DFT results

HSE06+BSE predicts that HfPtSi in F-43m has a refractive index at λ = 589 nm from the Bethe–Salpeter equation of 4.515.